Computed values

clean Si(001)-(2×1) surface, reaction GeH4(g) → GeH3* + H* (dissociative adsorption) at the two atoms of one dimer (bare Ge and bare Ge), surface cell area 2.36 nm² / transition-state theory on r2SCAN+rVV10 (remark: this method missed its lab check on barriers) / log₁₀ of the rate of crossing the barrier from the gas, per free site, in s⁻¹, at p = 1 Torr and T = 400 °C: 1.6 / log₁₀ of the rate of crossing the barrier from the gas, per free site, in s⁻¹, at p = 1 Torr and T = 600 °C: 2.0 / log₁₀ of the rate of crossing the barrier from the gas, per free site, in s⁻¹, at p = 1 Torr and T = 800 °C: 2.3 / log₁₀ of the rate of crossing the barrier from the gas, per free site, in s⁻¹, at p = 1 Torr and T = 1000 °C: 2.5 / log10 k (s⁻¹) for barrier crossing from the adsorbed state, 400 °C: 8.1 / log10 k (s⁻¹) for barrier crossing from the adsorbed state, 600 °C: 9.1
single-silanol-terminated (101) surface of α-cristobalite SiO2 with a hydroxyl density of 4.9 nm⁻², etch step (*O)3Si(NH2) + H2O(g) → (*O)2Si(NH2)(OH) + *OH (H2O breaking the Si-O back bond), 1.63 nm² supercell / transition-state theory on HSE06-D3(BJ)//r2SCAN+rVV10 (remark: r2SCAN+rVV10 missed its lab check on barriers) / base-10 logarithm of the reaction rate in s⁻¹ per unoccupied site, starting from the gaseous reactant at 1 Torr and 25 °C: -18.3 / base-10 logarithm of the reaction rate in s⁻¹ per unoccupied site, starting from the gaseous reactant at 1 Torr and 250 °C: -9.8 / base-10 logarithm of the reaction rate in s⁻¹ per unoccupied site, starting from the gaseous reactant at 1 Torr and 600 °C: -5.2 / log₁₀ of the surface reaction rate constant k (s⁻¹) from the adsorbed state at 25 °C: -16.2 / log₁₀ of the surface reaction rate constant k (s⁻¹) from the adsorbed state at 250 °C: -4.2 / log₁₀ of the surface reaction rate constant k (s⁻¹) from the adsorbed state at 600 °C: 2.2
Cl-passivated Si(110), reaction SiH4(g) + Cl* → SiH3* + HCl(g) (exchange with a surface group; the two bonds swap partners) at a surface Si atom, surface cell area 1.25 nm² / transition-state theory on RPBE//r2SCAN+rVV10 (remark: not checked against measurements; includes the strain of a crowded layer) / log₁₀ of the rate of crossing the barrier from the gas, per free site, in s⁻¹, at p = 1 Torr and T = 400 °C: -30.1 / log₁₀ of the rate of crossing the barrier from the gas, per free site, in s⁻¹, at p = 1 Torr and T = 600 °C: -22.6 / log₁₀ of the rate of crossing the barrier from the gas, per free site, in s⁻¹, at p = 1 Torr and T = 800 °C: -17.8 / log₁₀ of the rate of crossing the barrier from the gas, per free site, in s⁻¹, at p = 1 Torr and T = 1000 °C: -14.5
H-covered 4H-SiC(000-1) with bilayer steps, apart from the reacting sites, reaction C2H4(g) → C2H4* (addition to dangling bonds; one C atom bonds to each site) at an atom of a step's edge and a top atom bonded to it (bare Si and bare C), surface cell area 2.62 nm² / transition-state theory on r2SCAN+rVV10 (remark: this method missed its lab check on barriers) / log₁₀ of the rate of crossing the barrier from the gas, per free site, in s⁻¹, at p = 1 Torr and T = 1100 °C: 2.6 / log₁₀ of the rate of crossing the barrier from the gas, per free site, in s⁻¹, at p = 1 Torr and T = 1350 °C: 2.6 / log₁₀ of the rate of crossing the barrier from the gas, per free site, in s⁻¹, at p = 1 Torr and T = 1600 °C: 2.7